DFT results

According to transition-state theory on HSE06-D3(BJ)//r²SCAN+rVV10, the reaction O-H* + HfCpCl3 → O-HfCl3* + CpH (HfCpCl3 = trichloro(cyclopentadienyl)hafnium) at a full inhibitor layer of acetylacetone (enol) (bound by Hacac + OH* → C5H7O2* + H2O; 3.3 per nm²) on amorphous HfO2 film surface with an areal OH density of 6.7/nm² (supercell area 1.19 nm², p_gas = 10 Pa) (remark: not checked against measurements; a surface atom is drawn up, over an unknown barrier; an unconfirmed saddle; one patch of a glass that a learned potential made; with estimated vibrations) has a log10[k(250 °C)/s⁻¹] for the adsorbed precursor state reacting of -10.4.
According to transition-state theory on optB88-vdW//r²SCAN+rVV10, the reaction Hf(NMe2)4 → Hf(NMe2)3* + NMe2* (Hf(NMe2)4 = tetrakis(dimethylamido)hafnium) at a full inhibitor layer of butanethiol (bound by BuSH + OH* → C4H9S* + H2O; 5.5 per nm²) on hydroxylated (0001) surface of wurtzite ZnO with 5.6 bridging OH groups per nm² (supercell area 1.44 nm², p_gas = 10 Pa) (remark: not checked against measurements; from a constrained structure, not a true saddle; the polar slab has an unscreened field; with estimated vibrations) has a log10[k(250 °C)/s⁻¹] for the adsorbed precursor state reacting of -95.0.
According to transition-state theory on optB88-vdW//r²SCAN+rVV10, the reaction AlEt3 → C6H14Al* + H* (by C-H scission; AlEt3 = triethylaluminium) at a full inhibitor layer of butanethiol (bound by BuSH → C4H9S* + ½ H2; 6.1 per nm²) on bare Cu(111) (1.48 nm² cell, gas at 10 Pa) (remark: not checked against measurements; a surface atom is drawn up, over an unknown barrier; from a constrained structure, not a true saddle; with estimated vibrations) has a log10[k(250 °C)/s⁻¹] for the adsorbed precursor state reacting of -14.1.
According to transition-state theory on rev-vdW-DF2//r²SCAN+rVV10, the reaction MoOCl4 → MoOCl3* + Cl* on Ge(100)-(2×1) with two H per dimer, one on each dimer atom (supercell area 1.28 nm², p_gas = 10 Pa) (remark: this method missed its lab check on sticking probabilities; an electron probably moves on adsorption; the saddle may be that of another motion; with estimated vibrations) has a log10[k(250 °C)/s⁻¹] for the adsorbed precursor state reacting of 3.6.
According to transition-state theory on rev-vdW-DF2//r²SCAN+rVV10, the reaction [C3H5O]* + Ru(tmm)(CO)3 → [C3H5O]Ru(tmm)(CO)2* + CO (Ru(tmm)(CO)3 = tricarbonyl(trimethylenemethane)ruthenium) at a full inhibitor layer of acetone (bound by acetone → C3H5O* + ½ H2; 3.4 per nm²) on bare TiN(100) (1.78 nm² cell, gas at 10 Pa) (remark: not checked against measurements; a higher saddle may lie on the way; from a constrained structure, not a true saddle; its electronic state is in doubt; the constraint may raise the top; the true top may be higher; with estimated vibrations) has a log10[k(250 °C)/s⁻¹] for the adsorbed precursor state reacting of -14.9.
At the transition-state theory on rev-vdW-DF2//r²SCAN+rVV10 level, the reaction [C7H5O2]* + Ru(tmm)(CO)3 → [C7H5O2]Ru(tmm)(CO)2* + CO (Ru(tmm)(CO)3 = tricarbonyl(trimethylenemethane)ruthenium) at a full inhibitor layer of benzoic acid (bound by PhCOOH → C7H5O2* + ½ H2; 1.9 per nm²) on pristine Ru(0001) (supercell area 1.57 nm², p_gas = 10 Pa) (remark: not checked against measurements; an unconfirmed saddle; with estimated vibrations) shows a log10[k(250 °C)/s⁻¹] for the adsorbed precursor state reacting of -4.6.
According to transition-state theory on HSE06-D3(BJ)//r²SCAN+rVV10, the reaction F* + Hf(MeCp)2Me(OMe) → Me* + Hf(MeCp)2F(OMe) (Hf(MeCp)2Me(OMe) = methoxo(methyl)bis(methylcyclopentadienyl)hafnium) on amorphous SiO2 slab terminated by 4.1 F per nm² (supercell area 1.45 nm², p_gas = 10 Pa) (remark: r2SCAN+rVV10 missed its lab check on sticking probabilities; a lower path may exist; one patch of a glass that a learned potential made; the adsorbed molecule has a nearly broken bond; the slab has a lower form; with estimated vibrations) has a log10[k(250 °C)/s⁻¹] for the adsorbed precursor state reacting of 1.0.
According to transition-state theory on rev-vdW-DF2//r²SCAN+rVV10, the reaction O-[C3H9Si]* + InCp → O-In* + [C3H9Si]C5H5 (InCp = (cyclopentadienyl)indium) at a full inhibitor layer of (dimethylamino)trimethylsilane (bound by SiMe3(NMe2) + H* → SiC3H9* + C2H7N; 2.7 per nm²) on amorphous Al2O3 film surface with an areal OH density of 7.2/nm² (supercell area 1.11 nm², p_gas = 10 Pa) (remark: not checked against measurements; an unconfirmed saddle; one patch of a glass that a learned potential made; the slab has a lower form; with estimated vibrations) has a log10[k(250 °C)/s⁻¹] for the adsorbed precursor state reacting of -9.8.